First-principles data

Crystal & Space group & Case & Theory & Remark & Result & expt. \\
\hline
trigonal ZnCuS$_{2}$(11$\bar{2}$0) surface & P3m1, no. 156 & 5.6 Å film & DFT (PBE) & - & surface energy 0.44 J/m2 & - \\
tetragonal potassium tetrafluorogallate(1 0 0) surface & I$\bar{4}$m2, no. 119 & 11.2 Å film & DFT (PBEsol) & - & distance between the film's outermost nuclei 10.03 Å & - \\
orthorhombic Ni$_{3}$Pd$_{2}$(0 0 1) surface & Immm, no. 71 & 19.9 Å film & DFT (PBEsol) & - & density of states within about 0.2 eV of the Fermi level 1.658 states/eV per atom; spin polarisation near the Fermi level -78.12 %; largest spin moment on one atom 0.826 μB & - \\
triclinic NbTaLi$_{8}$K$_{2}$O$_{10}$ & P1, no. 1 & - & HSE06@PBE & - & calculated band gap 6.24 eV & - \\
monoclinic Al$_{2}$Sc$_{3}$N$_{5}$ & C2/m, no. 12 & neutral nitrogen vacancy defect (site 1 of 3), 30-atom cell, from the pure elements & MACE-MPA-0+D3(BJ) (machine-learned potential) & - & defect formation energy 3.62 eV & - \\
tetragonal Cu$_{8}$Sb$_{3}$As & P4mm, no. 99 & neutral copper vacancy defect (site 3 of 6), 24-atom cell, from the pure elements & DFT (PBEsol) & - & defect formation energy 0.19 eV & - \\
wurtzite indium(III) phosphide(10$\bar{1}$0) surface & - & 7.2 Å film & DFT (r2SCAN) & doubtful: it includes the strain energy of another functional's geometry & surface energy 0.62 J/m2 & InP (F-43m): surface energy 0.86 J/m² ((110) face, fracture surface energy) \\
zinc-blende tin monocarbide & F$\bar{4}$3m, no. 216 & - & PBE0 & - & calculated widest gap near the Fermi level 2.328 eV; calculated gap between filled and empty levels 2.328 eV & - \\
hcp Tc & P63/mmc & (10-10) surface, 11.8 Å film & DFT (r2SCAN) & - & work function 4.48 eV & Tc (P63/mmc): work function 4.88 eV (polycrystal) \\
rhombohedral Al$_{2}$Li$_{3}$ & R$\bar{3}$m, no. 166 & zinc on the aluminum site, 25% Zn & rSCAN & - & density of states within about 0.4 eV of the Fermi level 0.229 states/eV per atom & - \\
wurtzite InN & P63mc & (11-20) surface, 3.5 Å film & DFT (PBEsol) & - & electron affinity 4.45 eV & InN (P63mc): electron affinity 5.8 eV (approximate) \\
Ti2CN & P4/mmm & - & DFT (PBE) & - & density of states within about 0.2 eV of the Fermi level 0.319 states/eV per atom; mean Fermi velocity 5.933 10⁵ m/s & - \\
hexagonal AuPt(11$\bar{2}$0) surface & P$\bar{6}$m2, no. 187 & 8.3 Å film & DFT (PBEsol) & - & work function 5.29 eV & - \\
rhombohedral BiSbTe$_{3}$ & R3m, no. 160 & isolated sheet, 2 layers & PBE+D3 & - & calculated smallest direct gap 0.541 eV & - \\
orthorhombic Nb$_{2}$AsP(0 1 0) surface & Imm2, no. 44 & 6.8 Å film & DFT (PBE) & - & density of states within about 0.2 eV of the Fermi level 0.562 states/eV per atom & - \\
monoclinic In$_{3}$P$_{2}$As & Cm, no. 8 & ruthenium on the indium site (site 4 of 6), 8.33% Ru & DFT (r2SCAN) & - & lattice constant a 15.50 Å; lattice constant b 4.211 Å; lattice constant c 9.928 Å; mean distance from the doped site to its 4 nearest neighbours 2.311 Å; change in volume per atom -2.497 % & - \\